DFT-r2SCAN predicts that rhombohedral ZrMoN$_2$ (R$\bar{3}$m) has a volume of 11 Å³/atom.
mTASK predicts that trigonal PbGeSi (P$\bar{3}$m1) has a calculated band gap of 0.0 eV.
DFT-HSE06 predicts that trigonal RbCrVCl$_6$ (P312) has a largest spin moment on one atom of 2.866 μB.
DFT-r2SCAN gives tetragonal Mn$_7$CuO$_8$ (P4/mmm) (lattice fixed to that of Mg$_7$CuO$_8$) a transverse speed of sound in a polycrystal of 2.897 km/s and an elastic Debye temperature of 463.8 K.